diamond (C), substitutional Zn (Zn_C), charge +1, 3 unpaired electrons, no free-carrier scattering, 1e20 defects/cm³ by PBEsol (partly with r2SCAN force constants) + T-matrix and Boltzmann transport (remark: the same calculation in r2SCAN missed its lab check on dopants that give free carriers; leaves out scattering by the defect's spin or reorientation; from a small supercell, whose images affect the defect strongly) -> mean phonon-defect scattering rate τ⁻¹ at a frequency of 4 THz 2.4 ns⁻¹, mean phonon-defect scattering rate τ⁻¹ at a frequency of 6 THz 100 ns⁻¹, mean phonon-defect scattering rate τ⁻¹ at a frequency of 8 THz 240 ns⁻¹, mean phonon-defect scattering rate τ⁻¹ at a frequency of 12 THz 53 ns⁻¹, mean phonon-defect scattering rate τ⁻¹ at a frequency of 16 THz 96 ns⁻¹, mean phonon-defect scattering rate τ⁻¹ at a frequency of 24 THz 100 ns⁻¹
ZnInGaO4 (space group R3m, no. 160), Au at the Zn position (Au_Zn), ordered model, charge +1, no free-carrier scattering, 1e20 defects/cm³ by PBEsol (partly with r2SCAN force constants) + T-matrix and Boltzmann transport (remark: the same calculation in r2SCAN missed its lab check on dopants that give free carriers; the defect's scattering is probably a little low; the real, disordered material conducts heat much less well) -> mean phonon-defect scattering rate τ⁻¹ at a frequency of 0.5 THz 0.046 ns⁻¹, mean phonon-defect scattering rate τ⁻¹ at a frequency of 1 THz 0.91 ns⁻¹, mean phonon-defect scattering rate τ⁻¹ at a frequency of 1.5 THz 8.7 ns⁻¹, mean phonon-defect scattering rate τ⁻¹ at a frequency of 2 THz 91 ns⁻¹, mean phonon-defect scattering rate τ⁻¹ at a frequency of 3 THz 73 ns⁻¹, mean phonon-defect scattering rate τ⁻¹ at a frequency of 4 THz 70 ns⁻¹
BN (space group F-43m, no. 216), Si at an interstitial site (Si_i), neutral, 1e20 defects/cm³ by HSE06 (partly with r2SCAN force constants) + T-matrix and Boltzmann transport (remark: the same calculation in r2SCAN missed its lab check; from a small supercell, whose images affect the defect strongly) -> mean phonon-defect scattering rate τ⁻¹ at a frequency of 3 THz 7.7 ns⁻¹, mean phonon-defect scattering rate τ⁻¹ at a frequency of 4 THz 48 ns⁻¹, mean phonon-defect scattering rate τ⁻¹ at a frequency of 6 THz 420 ns⁻¹, mean phonon-defect scattering rate τ⁻¹ at a frequency of 8 THz 130 ns⁻¹, mean phonon-defect scattering rate τ⁻¹ at a frequency of 12 THz 260 ns⁻¹, mean phonon-defect scattering rate τ⁻¹ at a frequency of 16 THz 230 ns⁻¹
4H-SiC, Ir at the Si position (Ir_Si), 4H polytype, hexagonal (h) Si site, charge +1, no free-carrier scattering, 1e20 defects/cm³ by PBEsol (partly with r2SCAN force constants) + T-matrix and Boltzmann transport (remark: the same calculation in r2SCAN missed its lab check on dopants that give free carriers; the defect's scattering is probably a little low; from a small supercell, whose images affect the defect strongly; the force constants are rough) -> mean phonon-defect scattering rate τ⁻¹ at a frequency of 2 THz 7.4 ns⁻¹, mean phonon-defect scattering rate τ⁻¹ at a frequency of 3 THz 550 ns⁻¹, mean phonon-defect scattering rate τ⁻¹ at a frequency of 4 THz 200 ns⁻¹, mean phonon-defect scattering rate τ⁻¹ at a frequency of 6 THz 56 ns⁻¹, mean phonon-defect scattering rate τ⁻¹ at a frequency of 8 THz 67 ns⁻¹, mean phonon-defect scattering rate τ⁻¹ at a frequency of 12 THz 87 ns⁻¹
B1 MgO, Be at the Mg position (Be_Mg), neutral, Be relaxed off the site, 1e20 defects/cm³ by r2SCAN + T-matrix and Boltzmann transport (remark: this method missed its lab check) -> mean phonon-defect scattering rate τ⁻¹ at a frequency of 2 THz 0.45 ns⁻¹, mean phonon-defect scattering rate τ⁻¹ at a frequency of 3 THz 2.3 ns⁻¹, mean phonon-defect scattering rate τ⁻¹ at a frequency of 4 THz 7.7 ns⁻¹, mean phonon-defect scattering rate τ⁻¹ at a frequency of 6 THz 71 ns⁻¹, mean phonon-defect scattering rate τ⁻¹ at a frequency of 8 THz 98 ns⁻¹, mean phonon-defect scattering rate τ⁻¹ at a frequency of 12 THz 120 ns⁻¹
wurtzite AlN (space group P6_3mc, no. 186), Sb at the Al position (Sb_Al), charge +2, no free-carrier scattering, 1e20 defects/cm³ by r2SCAN + T-matrix and Boltzmann transport (remark: this method missed its lab check on dopants that give free carriers; the defect's scattering is probably a little low) -> mean phonon-defect scattering rate τ⁻¹ at a frequency of 2 THz 2.3 ns⁻¹, mean phonon-defect scattering rate τ⁻¹ at a frequency of 3 THz 24 ns⁻¹, mean phonon-defect scattering rate τ⁻¹ at a frequency of 4 THz 250 ns⁻¹, mean phonon-defect scattering rate τ⁻¹ at a frequency of 6 THz 130 ns⁻¹, mean phonon-defect scattering rate τ⁻¹ at a frequency of 8 THz 93 ns⁻¹, mean phonon-defect scattering rate τ⁻¹ at a frequency of 12 THz 90 ns⁻¹
zinc-blende GaAs (space group F-43m), Ba on Ga's site, charge -1, Ba relaxed off the site, no free-carrier scattering, 1e20 defects/cm³ by PBEsol (partly with r2SCAN force constants) + T-matrix and Boltzmann transport (remark: the same calculation in r2SCAN missed its lab check on dopants that give free carriers; the defect's scattering is probably a little low; from a small supercell, whose images affect the defect strongly; rough, as an atom is too loosely held to be harmonic) -> mean phonon-defect scattering rate τ⁻¹ at a frequency of 0.5 THz 150 ns⁻¹, mean phonon-defect scattering rate τ⁻¹ at a frequency of 1 THz 12 ns⁻¹, mean phonon-defect scattering rate τ⁻¹ at a frequency of 1.5 THz 110 ns⁻¹, mean phonon-defect scattering rate τ⁻¹ at a frequency of 2 THz 92 ns⁻¹, mean phonon-defect scattering rate τ⁻¹ at a frequency of 3 THz 69 ns⁻¹, mean phonon-defect scattering rate τ⁻¹ at a frequency of 4 THz 90 ns⁻¹
zinc blende GaP, B at the Ga position (B_Ga), neutral, 1e20 defects/cm³ by r2SCAN + T-matrix and Boltzmann transport (remark: this method missed its lab check) -> mean phonon-defect scattering rate τ⁻¹ at a frequency of 0.5 THz 0.010 ns⁻¹, mean phonon-defect scattering rate τ⁻¹ at a frequency of 1 THz 0.17 ns⁻¹, mean phonon-defect scattering rate τ⁻¹ at a frequency of 1.5 THz 1.0 ns⁻¹, mean phonon-defect scattering rate τ⁻¹ at a frequency of 2 THz 4.1 ns⁻¹, mean phonon-defect scattering rate τ⁻¹ at a frequency of 3 THz 33 ns⁻¹
cubic BP, Sb at the B position (Sb_B), charge +2, no free-carrier scattering, 1e20 defects/cm³ by HSE06 (partly with r2SCAN force constants) + T-matrix and Boltzmann transport (remark: the same calculation in r2SCAN missed its lab check on dopants that give free carriers; from a small supercell, whose images affect the defect strongly) -> mean phonon-defect scattering rate τ⁻¹ at a frequency of 1.5 THz 0.60 ns⁻¹, mean phonon-defect scattering rate τ⁻¹ at a frequency of 2 THz 2.5 ns⁻¹, mean phonon-defect scattering rate τ⁻¹ at a frequency of 3 THz 43 ns⁻¹, mean phonon-defect scattering rate τ⁻¹ at a frequency of 4 THz 690 ns⁻¹, mean phonon-defect scattering rate τ⁻¹ at a frequency of 6 THz 65 ns⁻¹, mean phonon-defect scattering rate τ⁻¹ at a frequency of 8 THz 110 ns⁻¹
diamond cubic Si (space group Fd-3m, no. 227), substitutional I (I_Si), charge +1, no free-carrier scattering, 1e20 defects/cm³ by HSE06 (partly with r2SCAN force constants) + T-matrix and Boltzmann transport (remark: the same calculation in r2SCAN missed its lab check on dopants that give free carriers; rough, as its electronic state depends on the k-points) -> mean phonon-defect scattering rate τ⁻¹ at a frequency of 1 THz 1.0 ns⁻¹, mean phonon-defect scattering rate τ⁻¹ at a frequency of 1.5 THz 10 ns⁻¹, mean phonon-defect scattering rate τ⁻¹ at a frequency of 2 THz 400 ns⁻¹, mean phonon-defect scattering rate τ⁻¹ at a frequency of 3 THz 95 ns⁻¹, mean phonon-defect scattering rate τ⁻¹ at a frequency of 4 THz 180 ns⁻¹, mean phonon-defect scattering rate τ⁻¹ at a frequency of 6 THz 130 ns⁻¹
cubic In2O3, Pt at the In position (Pt_In), S6-symmetric In site, charge +1, no free-carrier scattering, 1e20 defects/cm³ by r2SCAN + T-matrix and Boltzmann transport (remark: this method missed its lab check on dopants that give free carriers; the defect's scattering is probably a little low) -> mean phonon-defect scattering rate τ⁻¹ at a frequency of 0.5 THz 0.025 ns⁻¹, mean phonon-defect scattering rate τ⁻¹ at a frequency of 1 THz 0.36 ns⁻¹, mean phonon-defect scattering rate τ⁻¹ at a frequency of 1.5 THz 1.7 ns⁻¹, mean phonon-defect scattering rate τ⁻¹ at a frequency of 2 THz 5.2 ns⁻¹, mean phonon-defect scattering rate τ⁻¹ at a frequency of 3 THz 18 ns⁻¹, mean phonon-defect scattering rate τ⁻¹ at a frequency of 4 THz 28 ns⁻¹
wurtzite GaN, B at an interstitial site (B_i), charge +3, no free-carrier scattering, 1e20 defects/cm³ by PBEsol (partly with r2SCAN force constants) + T-matrix and Boltzmann transport (remark: the same calculation in r2SCAN missed its lab check on dopants that give free carriers; the defect's scattering is probably a little low; from a small supercell, whose images affect the defect strongly; rough, as an atom is too loosely held to be harmonic; the force constants are rough) -> mean phonon-defect scattering rate τ⁻¹ at a frequency of 1 THz 11 ns⁻¹, mean phonon-defect scattering rate τ⁻¹ at a frequency of 1.5 THz 110 ns⁻¹, mean phonon-defect scattering rate τ⁻¹ at a frequency of 2 THz 190 ns⁻¹, mean phonon-defect scattering rate τ⁻¹ at a frequency of 3 THz 87 ns⁻¹, mean phonon-defect scattering rate τ⁻¹ at a frequency of 4 THz 100 ns⁻¹, mean phonon-defect scattering rate τ⁻¹ at a frequency of 6 THz 120 ns⁻¹
β-Ga2O3, La at the Ga position (La_Ga), octahedral Ga site, neutral, 1e20 defects/cm³ by PBEsol (partly with r2SCAN force constants) + T-matrix and Boltzmann transport (remark: the same calculation in r2SCAN missed its lab check) -> mean phonon-defect scattering rate τ⁻¹ at a frequency of 1.5 THz 77 ns⁻¹, mean phonon-defect scattering rate τ⁻¹ at a frequency of 2 THz 46 ns⁻¹, mean phonon-defect scattering rate τ⁻¹ at a frequency of 3 THz 110 ns⁻¹, mean phonon-defect scattering rate τ⁻¹ at a frequency of 4 THz 79 ns⁻¹, mean phonon-defect scattering rate τ⁻¹ at a frequency of 6 THz 84 ns⁻¹
α-Al2O3, Hf at the Al position (Hf_Al), neutral, 1 unpaired electron, 1e20 defects/cm³ by r2SCAN + T-matrix and Boltzmann transport (remark: this method missed its lab check; leaves out scattering by the defect's spin or reorientation) -> mean phonon-defect scattering rate τ⁻¹ at a frequency of 2 THz 5.0 ns⁻¹, mean phonon-defect scattering rate τ⁻¹ at a frequency of 3 THz 190 ns⁻¹, mean phonon-defect scattering rate τ⁻¹ at a frequency of 4 THz 430 ns⁻¹, mean phonon-defect scattering rate τ⁻¹ at a frequency of 6 THz 81 ns⁻¹, mean phonon-defect scattering rate τ⁻¹ at a frequency of 8 THz 88 ns⁻¹, mean phonon-defect scattering rate τ⁻¹ at a frequency of 12 THz 140 ns⁻¹
zinc blende InP, Ge at the P position (Ge_P), charge -1, no free-carrier scattering, 1e20 defects/cm³ by r2SCAN + T-matrix and Boltzmann transport (remark: this method missed its lab check on dopants that give free carriers; the defect's scattering is probably a little low) -> mean phonon-defect scattering rate τ⁻¹ at a frequency of 0.5 THz 0.014 ns⁻¹, mean phonon-defect scattering rate τ⁻¹ at a frequency of 1 THz 0.41 ns⁻¹, mean phonon-defect scattering rate τ⁻¹ at a frequency of 1.5 THz 14 ns⁻¹, mean phonon-defect scattering rate τ⁻¹ at a frequency of 2 THz 43 ns⁻¹, mean phonon-defect scattering rate τ⁻¹ at a frequency of 3 THz 28 ns⁻¹
beta-Si3N4, As at the Si position (As_Si), charge -1, As relaxed off the site, like an interstitial beside a vacancy, no free-carrier scattering, 1e20 defects/cm³ by HSE06 (partly with r2SCAN force constants) + T-matrix and Boltzmann transport (remark: the same calculation in r2SCAN missed its lab check on dopants that give free carriers; the defect's scattering is probably a little low; this method makes the pure crystal's conductivity far too high) -> mean phonon-defect scattering rate τ⁻¹ at a frequency of 2 THz 1.2 ns⁻¹, mean phonon-defect scattering rate τ⁻¹ at a frequency of 3 THz 12 ns⁻¹, mean phonon-defect scattering rate τ⁻¹ at a frequency of 4 THz 81 ns⁻¹, mean phonon-defect scattering rate τ⁻¹ at a frequency of 6 THz 160 ns⁻¹, mean phonon-defect scattering rate τ⁻¹ at a frequency of 8 THz 170 ns⁻¹, mean phonon-defect scattering rate τ⁻¹ at a frequency of 12 THz 140 ns⁻¹
zinc-blende InAs (space group F-43m), Ge on As's site, charge -1, no free-carrier scattering, 1e20 defects/cm³ by PBEsol (partly with r2SCAN force constants) + T-matrix and Boltzmann transport (remark: the same calculation in r2SCAN missed its lab check on dopants that give free carriers; the defect's scattering is probably a little low; the change in the bonds probably reaches beyond the atoms calculated; the host's gap nearly or wholly closes in this functional) -> mean phonon-defect scattering rate τ⁻¹ at a frequency of 0.5 THz 0.016 ns⁻¹, mean phonon-defect scattering rate τ⁻¹ at a frequency of 1 THz 0.91 ns⁻¹, mean phonon-defect scattering rate τ⁻¹ at a frequency of 1.5 THz 25 ns⁻¹, mean phonon-defect scattering rate τ⁻¹ at a frequency of 2 THz 17 ns⁻¹
zinc blende GeSi (space group F-43m, no. 216), Cu at the Ge position (Cu_Ge), ordered model, charge -1, no free-carrier scattering, 1e20 defects/cm³ by HSE06 (partly with r2SCAN force constants) + T-matrix and Boltzmann transport (remark: the same calculation in r2SCAN missed its lab check on dopants that give free carriers; rough, as its electronic state depends on the k-points; the real, disordered material conducts heat much less well; the force constants are rough) -> mean phonon-defect scattering rate τ⁻¹ at a frequency of 0.5 THz 0.28 ns⁻¹, mean phonon-defect scattering rate τ⁻¹ at a frequency of 1 THz 7.9 ns⁻¹, mean phonon-defect scattering rate τ⁻¹ at a frequency of 1.5 THz 140 ns⁻¹, mean phonon-defect scattering rate τ⁻¹ at a frequency of 2 THz 220 ns⁻¹, mean phonon-defect scattering rate τ⁻¹ at a frequency of 3 THz 84 ns⁻¹, mean phonon-defect scattering rate τ⁻¹ at a frequency of 4 THz 71 ns⁻¹
diamond-cubic Ge, substitutional S (S_Ge), neutral, 1e20 defects/cm³ by r2SCAN + T-matrix and Boltzmann transport (remark: this method missed its lab check; rough, as its electronic state depends on the k-points; sensitive to a small gap between the defect's levels) -> mean phonon-defect scattering rate τ⁻¹ at a frequency of 0.5 THz 0.19 ns⁻¹, mean phonon-defect scattering rate τ⁻¹ at a frequency of 1 THz 4.0 ns⁻¹, mean phonon-defect scattering rate τ⁻¹ at a frequency of 1.5 THz 35 ns⁻¹, mean phonon-defect scattering rate τ⁻¹ at a frequency of 2 THz 80 ns⁻¹, mean phonon-defect scattering rate τ⁻¹ at a frequency of 3 THz 36 ns⁻¹, mean phonon-defect scattering rate τ⁻¹ at a frequency of 4 THz 26 ns⁻¹